With PBEsol+SOC, we obtain for tetragonal Fe₂Ni₉Si (P4/mmm) a density of states within about 0.4 eV of the Fermi level of 0.856 states/eV per atom, a largest spin moment on one atom of 2.832 μB and a largest orbital moment on one atom, in size of 0.053 μB. Calculations on NaAu3TiTe4 (P-43m) with MS2 yield a formation energy of -0.4 eV/atom. Calculations on tetragonal Ni₄Pt₄Cu (I4/mmm) ((110) biaxial strain, ε = -1.5%) with EAM (force field) yield a volume of 12 Å³/atom. With r²SCAN, we obtain for tetragonal Co₂ZnGa (I4/mmm) a net magnetic moment of 0.0 μB/atom.